DFT results

HSE06 gives a native O interstitial adjacent to a Ge atom occupying a La lattice site (Oᵢ–Ge_La) in hexagonal lanthanum(III) oxide (charge +2, spin 1/2, about C1 symmetry, nucleus: O with 4 La at 2.35 to 2.41 Å and 1 O at 2.57 Å, 2.57 Å from the atom with the most spin) a ¹⁷O isotropic hyperfine coupling constant of -7.46 MHz, a ¹⁷O anisotropic hfi parameter (A∥ − a)/2 of -7.07 MHz, an integrated spin magnetization in the atom's Voronoi volume of 0.040 electrons, a PAW-sphere s spin population of the atom of 0.001 electrons and an integrated p spin density inside the atomic PAW sphere of 0.036 electrons. r2SCAN ΔSCF on r2SCAN+rVV10 geometries gives a C atom (bonded to 3 H and C; C-C 1.49 Å) of intact adsorbed acetylacetone (enol) on diamond(100)-2×1, clean, symmetric-dimer model (surface coverage 0.99 nm⁻²) (remark: at best metastable, as a reacted form is lower) a C 1s binding energy (referenced to the vacuum level of the adsorbate-free surface, calibrated to one measured line) of 290.38 eV, a C 1s BE shift from the substrate signal of -0.58 eV, a C 1s initial-state shift vs. the substrate line of -1.75 eV and a final-state (screening) contribution to the C 1s binding energy shift from the substrate line of 1.17 eV.